* MgCdZn2O4 [Pm], 1 + 1 superlattice: GGA-PBEsol average distance between Cd and its 4 nearest neighbours 2.173 Å, average distance between Mg and its 4 nearest neighbours 2.000 Å